crystal  space group  theory  result
Sc3In  Pm-3m  r²SCAN  N_3d(EF) of Sc in states/(eV·Sc atom) 0.67; N_5s(EF) of In in states/(eV·In atom) 0.003; N_5p(EF) of In in states/(eV·In atom) 0.15
LaNiRhGa2  P4/nmm  r²SCAN  colour parameter L* 80; color coordinate a* -2; CIE b* 4; C* 5
AgRuO4  P-1  HSE06  theoretical band gap Eg 1.29 eV
SrNi4Ga6  P-6m2  r²SCAN  strontium electric field gradient (Vzz) -3.44 ×10²¹ V/m²; strontium electric field gradient (EFG) asymmetry parameter 0.00; Sr quadrupolar coupling constant CQ (absolute value) 25.4 MHz; frequency of the uppermost Sr NQR line 4.23 MHz
BaSr6Ca6  P6/mmm  r²SCAN  volume 53.4 Å3/atom
Ra2MoF8  C2/m  r2SCAN+U  mean net atomic charge of Ra from Bader analysis 1.78 e; mean net atomic charge of Mo from Bader analysis 2.64 e; mean net atomic charge of F from Bader analysis -0.78 e
Ac3Cu2MnO9  P-3m1  r2SCAN+U shifted to the HSE06 gap  theoretical optical absorption onset relative to Eg 0.02 eV; absorption threshold for vertical transitions at α = 10 μm⁻¹ 1.20 eV; maximum theoretical PV efficiency for a 0.5-micrometer-thick absorber (direct absorption only) 32.8 %
CaIn2Ga  I4/mmm  r²SCAN  calcium electric field gradient (Vzz) 0.19 ×10²¹ V/m²; calcium electric field gradient (EFG) asymmetry parameter 0.00; Ca quadrupolar coupling constant CQ (absolute value) 0.190 MHz; frequency of the uppermost Ca NQR line 0.041 MHz; gallium electric field gradient (Vzz) -3.35 ×10²¹ V/m²; gallium electric field gradient (EFG) asymmetry parameter 0.00
Fe4Rh3  I4/mmm  r²SCAN  ε′(633 nm) -5.5; optical dielectric constant (imaginary part, 633 nm) 27
MgPd2Sb  P63/mmc  r²SCAN  average interband ε₂ between 800 and 2500 nm 14
C16H22N2O4S  P1  r2SCAN+rVV10  mh at 7° to [100] 0.81 m₀; effective mass of holes at 9° to the ac-plane normal 5.5 m₀
CrAmTeO6  P-31c  r2SCAN+U  E_f -2.22 eV atom⁻¹